DFT results

At the LDA level, a 2D slab of 4Ha-NbSe2 (number of layers: 1) shows a density of states within about 0.2 eV of the Fermi level of 0.891 states/eV per atom.
At the r²SCAN level, ScAu2 [I4/mmm, tetragonal] shows a density of states within about 0.2 eV of the Fermi level of 0.332 states/eV per atom and a mean Fermi velocity of 6.111 10⁵ m/s.
According to PBE, RuFe2Ni(110) [P4/mmm, tetragonal] (d_slab = 8.4 Å) has a density of states within about 0.2 eV of the Fermi level of 1.330 states/eV per atom, a spin polarisation near the Fermi level of -1.94 % and a largest spin moment on one atom of 2.981 μB.
At the PBE level, PtCu3(110) [Pmmm, orthorhombic] (d_slab = 8.7 Å) (remark: doubtful) shows a density of states within about 0.2 eV of the Fermi level of 0.461 states/eV per atom.